Calculated properties

Task: estimate the PET-OMAD-S+D3(BJ) (machine-learned potential) result for a neutral S antisite on the Se site (site 6 of 7) in ordered WS0.25Se1.75 (space group P3m1) (36-atom supercell, elemental reference states).
Answer: defect formation energy -0.68 eV